Computed values

the reaction Co(CO)* → Co* + CO* on Co/Si-terminated CoSi2(110) by RPBE//rev-vdW-DF2 => activation energy from the adsorbed reactant 0.62 eV